{"compound": "orthorhombic Mn3V2O8", "method": "Meep, on r²SCAN with the gap of HSE06", "polarization extinction ratio (PER) of the wire grid at 248 nm [dB]": 20.1, "transmission of the wire grid at 248 nm [%]": 49}
{"compound": "R-phase BiFeO3", "method": "Meep, on r²SCAN with the gap of HSE06", "polarization extinction ratio (PER) of the wire grid at 248 nm [dB]": 25.5, "transmission of the wire grid at 248 nm [%]": 42}
{"compound": "SrPd3P2", "space_group": "C2/m, no. 12", "method": "Meep, on r²SCAN", "polarization extinction ratio (PER) of the wire grid at 248 nm [dB]": 23.3, "transmission of the wire grid at 248 nm [%]": 45}
{"compound": "As3Se2", "space_group": "R-3m, no. 166", "method": "Meep, on r²SCAN+rVV10", "polarization extinction ratio (PER) of the wire grid at 248 nm [dB]": 26.3, "transmission of the wire grid at 248 nm [%]": 59}
{"compound": "La2Au", "space_group": "Pnma, no. 62", "method": "Meep, on r²SCAN", "polarization extinction ratio (PER) of the wire grid at 248 nm [dB]": 19.8, "transmission of the wire grid at 248 nm [%]": 43}
{"compound": "CoTi2O5", "space_group": "Cmcm", "method": "Meep, on r²SCAN+U with the gap of HSE06", "polarization extinction ratio (PER) of the wire grid at 248 nm [dB]": 21.3, "transmission of the wire grid at 248 nm [%]": 51}
{"compound": "Pu2AlSi2", "space_group": "P4/mbm, no. 127", "system": "gap: HSE06, wavelength: 248, period: 100, width: 30, height: 150", "method": "an index that was given by hand", "remark": "with an index that was given by hand", "polarization extinction ratio (PER) of the wire grid at 248 nm [dB]": 21.8, "transmission of the wire grid at 248 nm [%]": 44, "n_film(248 nm)": 1.53, "Im(ñ) of the film at 248 nm": 2.08}
{"compound": "Sr2Pd2Ge", "space_group": "Fdd2, no. 43", "method": "Meep, on r²SCAN", "polarization extinction ratio (PER) of the wire grid at 248 nm [dB]": 17.8, "transmission of the wire grid at 248 nm [%]": 41}
{"compound": "TiFe", "space_group": "Pm-3m, no. 221", "method": "Meep, on r²SCAN", "polarization extinction ratio (PER) of the wire grid at 248 nm [dB]": 29.7, "transmission of the wire grid at 248 nm [%]": 66}
{"compound": "LaIn5", "space_group": "P4/mmm", "method": "Meep, on r²SCAN", "polarization extinction ratio (PER) of the wire grid at 248 nm [dB]": 18.2, "transmission of the wire grid at 248 nm [%]": 49}
{"compound": "Sr3Ge2N2", "space_group": "P21/m", "method": "Meep, on r²SCAN", "polarization extinction ratio (PER) of the wire grid at 248 nm [dB]": 20.9, "transmission of the wire grid at 248 nm [%]": 44}
{"compound": "ZnNi2O4", "space_group": "I41/a", "system": "gap: own, wavelength: 248, period: 100, width: 30, height: 150", "method": "Meep, on r²SCAN with the gap of VASP's r²SCAN", "polarization extinction ratio (PER) of the wire grid at 248 nm [dB]": 22.7, "transmission of the wire grid at 248 nm [%]": 45}
{"compound": "UPu6O12", "space_group": "R-3, no. 148", "method": "Meep, on r²SCAN", "polarization extinction ratio (PER) of the wire grid at 248 nm [dB]": 13.3, "transmission of the wire grid at 248 nm [%]": 63}
{"compound": "Sc2SbS", "space_group": "R-3m, no. 166", "method": "Meep, on r²SCAN+rVV10", "polarization extinction ratio (PER) of the wire grid at 248 nm [dB]": 31.1, "transmission of the wire grid at 248 nm [%]": 44}
{"compound": "1T-SiTe2", "method": "Meep, on r²SCAN", "polarization extinction ratio (PER) of the wire grid at 248 nm [dB]": 30.4, "transmission of the wire grid at 248 nm [%]": 52}
{"compound": "Ba2MnV2O8(OH)", "space_group": "P21/m", "method": "Meep, on r²SCAN+U with the gap of HSE06", "polarization extinction ratio (PER) of the wire grid at 248 nm [dB]": 4.3, "transmission of the wire grid at 248 nm [%]": 85}